6-atom Al cluster on bare C54-TiSi2(001), best structure from the search, no reaction with the substrate by RPBE (remark: the same calculation in r2SCAN+rVV10 missed its lab check; a larger cell may hold a lower, longer shape; the thin slab distorts; the surface is metastable, as it has a lower form) -> energy per atom relative to the bulk metal -0.02 eV, per-atom atomisation energy of the adsorbed cluster into gas-phase atoms, leaving the clean slab 3.18 eV, binding energy relative to separate adsorbed clusters of 4 and 2 atoms (positive if bound) 0.37 eV, binding energy relative to separate adsorbed clusters of 3 and 3 atoms (positive if bound) 0.29 eV